Calculated properties

PBE predicts that a sheet of Hf2Te3S3 has a N(E) within ~0.4 eV of EF of 0.196 states/eV per atom. PBE predicts that Ag substituting for Au (13-fold site) in Au5Cd8 [I-43m] (1 in 10) (remark: doubtful) has a N(E) within ~0.4 eV of EF of 0.226 states/eV per atom. PBE gives Ta substituting for Zr in Zr2BC [R-3m] (1 in 14) a N(E) within ~0.4 eV of EF of 0.370 states/eV per atom. WC predicts that a neutral vacancy on the Al sublattice (site 6 of 6) in Al₁₂NbTaTi₂ [Pmmm] (32-atom cell) has a N(E) within ~0.4 eV of EF of 0.458 states/eV per atom.